Calculated properties

With HSE06-D3(BJ)//r²SCAN+rVV10, we obtain for the reaction O-[C4H12NSi]* + Ta(NMe2)5 → O-Ta(NMe2)4* + [C4H12NSi]NMe2 (Ta(NMe2)5 = pentakis(dimethylamido)tantalum) at a full inhibitor layer of bis(dimethylamino)dimethylsilane (bound by SiMe2(NMe2)2 + H* → SiC4H12N* + C2H7N; 2.1 per nm²) on a-SiO2 with a surface OH coverage of 4.1 per nm² (1.45 nm² periodic slab model) (remark: not checked against measurements; a higher saddle may lie on the way; an unconfirmed saddle; one patch of a glass that a learned potential made; the slab has a lower form) a ΔE_TS (vs. separated reactants) of 2.64 eV and an E_a from the adsorbed state of 3.52 eV.